DFT results

InGaZnO4 quenched into the amorphous state at 3 K ps⁻¹, O atom (bonded to 2 Ga and 1 Zn at 1.84 to 1.97 Å), defect-free, quenched sample 4
functional: r2SCAN with semicore states
remark: such values missed their lab check; a learned potential made the glass
quadrupole coupling C_Q of ¹⁷O: 5.48 MHz

a-InGaZnO (In:Ga:Zn = 1:2:1), O atom (bonded to 3 In; to 3 In and 1 Ga without the defect; 3.99 Å from the defect) at an O vacancy holding one H (charge +1; as H on metal; the missing O was bonded to 3 In and 1 Ga; nearest metals In at 1.9 Å, In at 2.5 Å, In at 2.6 Å, Ga at 2.7 Å and Zn at 3.0 Å)
functional: LAK on r2SCAN geometries
remark: such values missed their lab check; a learned potential made the glass; includes a lasting rearrangement of the glass
quadrupole coupling C_Q of ¹⁷O: 3.89 MHz

non-crystalline Ga2O3, O atom (bonded to 3 Ga at 1.84 to 1.93 Å), defect-free, quenched sample 3
functional: DFT-r2SCAN
remark: such values missed their lab check; a learned potential made the glass
quadrupole coupling C_Q of ¹⁷O: 5.12 MHz
field-gradient asymmetry η: 0.57

a-InGaZnO (In:Ga:Zn = 2:1:2), O atom (bonded to 2 In and 2 Zn; 2.72 Å from the defect) at an O vacancy holding one H (charge -1; as H on metal; the missing O was bonded to 3 In; nearest metals In at 2.1 Å, In at 2.1 Å, In at 2.2 Å, Ga at 3.3 Å and In at 3.3 Å)
functional: DFT-r2SCAN
remark: such values missed their lab check; a learned potential made the glass; metals trap two of the electrons, and in HSE06 such forms are almost never as stable as charge +1
quadrupole coupling C_Q of ¹⁷O: 1.67 MHz
field-gradient asymmetry η: 0.45

a-InGaZnO (In:Ga:Zn = 3:1:1), O atom (of a hydroxyl; neighbours In at 2.07 Å (which has 5 O), In at 2.26 Å (7 O); H at 0.983 Å; 0.98 Å from the defect) at interstitial H (charge -1; as a hydroxyl; nearest metals In at 2.4 Å, In at 2.5 Å, In at 2.9 Å, Ga at 2.9 Å and Ga at 3.3 Å)
functional: HSE06 on r2SCAN geometries
remark: such values missed their lab check; a learned potential made the glass; metals trap two of the electrons, and in HSE06 such forms are almost never as stable as charge +1
quadrupole coupling C_Q of ¹⁷O: 6.51 MHz
field-gradient asymmetry η: 0.64

amorphous In-Ga oxide (In:Ga = 3:1), O atom (bonded to 4 In at 2.14 to 2.21 Å), defect-free, quenched sample 2
functional: DFT-r2SCAN
remark: such values missed their lab check; a learned potential made the glass; the sign means little, as η is near 1
quadrupole coupling C_Q of ¹⁷O: 2.14 MHz
field-gradient asymmetry η: 0.97

amorphous In-Ga-Zn oxide (In:Ga:Zn = 1:3:2), O atom (bonded to 2 In and 2 Ga; to 2 In and 1 Ga without the defect; 3.95 Å from the defect) at interstitial H (charge -1; as a hydroxyl; nearest metals Zn at 2.4 Å, In at 2.7 Å, In at 2.8 Å, Ga at 2.8 Å and Ga at 3.0 Å)
functional: HSE06 on r2SCAN geometries
remark: such values missed their lab check; a learned potential made the glass; it may ionize in a larger cell; metals trap two of the electrons, and in HSE06 such forms are almost never as stable as charge +1
quadrupole coupling C_Q of ¹⁷O: -2.82 MHz

a-InGaZnO (In:Ga:Zn = 2:1:1), O atom (bonded to 2 In and 2 Zn; 2.86 Å from the defect) at an O vacancy holding two H (charge +2; as one H on metal and a hydroxyl; the missing O was bonded to 1 In, 1 Ga and 2 Zn; nearest metals In at 1.8 Å, Zn at 2.0 Å, Zn at 2.2 Å, Ga at 2.4 Å and Zn at 3.6 Å)
functional: DFT-r2SCAN
remark: such values missed their lab check; a learned potential made the glass
quadrupole coupling C_Q of ¹⁷O: 2.53 MHz
field-gradient asymmetry η: 0.77

non-crystalline In2O3, O atom (of a hydroxyl; neighbours In at 2.27 Å (which has 4 O), In at 2.32 Å (5 O), In at 2.34 Å (5 O); H at 0.993 Å; 0.99 Å from the defect) at interstitial H (charge -1; as a hydroxyl; nearest metals In at 2.6 Å, In at 2.7 Å, In at 2.8 Å, In at 2.8 Å and In at 3.1 Å)
functional: DFT-r2SCAN
remark: such values missed their lab check; a learned potential made the glass; it may ionize in a larger cell; metals trap two of the electrons, and in HSE06 such forms are almost never as stable as charge +1; includes a lasting rearrangement of the glass
quadrupole coupling C_Q of ¹⁷O: -3.92 MHz
field-gradient asymmetry η: 0.56

amorphous Ga-Zn-O with Ga:Zn = 5:1, O atom (bonded to 2 Ga and 1 Zn at 1.82 to 1.96 Å), defect-free, quenched sample 1
functional: HSE06 on r2SCAN geometries
remark: such values missed their lab check; a learned potential made the glass
quadrupole coupling C_Q of ¹⁷O: 4.71 MHz

a-InGaZnO (In:Ga:Zn = 1:1:2), O atom (bonded to 3 In and 1 Zn; to 2 In and 2 Zn without the defect; 2.97 Å from the defect) at an O vacancy (charge 0; the missing O was bonded to 1 In, 1 Ga and 2 Zn; nearest metals Ga at 1.7 Å, Zn at 1.7 Å, In at 1.8 Å, Zn at 2.3 Å and In at 3.4 Å)
functional: HSE06 on r2SCAN geometries
remark: such values missed their lab check; a learned potential made the glass
quadrupole coupling C_Q of ¹⁷O: 2.61 MHz

a-InGaZnO (In:Ga:Zn = 2:1:3), O atom (bonded to 1 In, 1 Ga and 2 Zn; 3.04 Å from the defect) at an O vacancy (charge 0; the missing O was bonded to 1 In, 2 Ga and 1 Zn; nearest metals Ga at 1.5 Å, In at 1.9 Å, Zn at 2.0 Å, Ga at 2.4 Å and In at 3.2 Å)
functional: DFT-r2SCAN
remark: such values missed their lab check; a learned potential made the glass
quadrupole coupling C_Q of ¹⁷O: -1.44 MHz
field-gradient asymmetry η: 0.82